Calculated properties

BiSbO₃ (P2₁/c, No. 14) by r2SCANh => average volume per atom 17 Å3/atom
In₂CuPt₂Zr₃Sb (I4̄m2, No. 119) by DFT (r2SCAN) => E_f -0.8 eV per atom
Hf2Cr2C3 (C2/m), neutral C vacancy by DFT (r2SCAN) => change in net spin moment caused by a single vacancy 2.97 Bohr magnetons
ZnO (I4/m) by the study of doping limits (r2SCAN, against HSE06's band edges) => n-type doping limit below the CBM -1.28 eV